Calculated properties

Within transition-state theory on rev-vdW-DF2//r2SCAN+rVV10, the reaction O-H* + MoOF4 → O-MoOF3* + HF at a full inhibitor layer of (dimethylamino)trimethylsilane (bound by SiMe3(NMe2) + H* → SiC3H9* + C2H7N; 2.8 per nm²) on amorphous SiO2 film surface with an areal OH density of 4.1/nm² (cell footprint 1.45 nm², gas pressure set to 10 Pa) (remark: not checked against measurements; an unconfirmed saddle; one patch of a glass that a learned potential made; the slab has a lower form; with estimated vibrations) is found to have a log10(net TOF / s⁻¹) at 250 °C, without competing reactions of -12.6, a log10(net TOF / s⁻¹) at 400 °C, without competing reactions of -10.1 and a log10(net TOF / s⁻¹) at 550 °C, without competing reactions of -8.4.